According to SOGGA11, CsCu2P (I41/amd) (remark: doubtful) has a hole effective mass (harmonic mean over directions) of 0.970 m_0.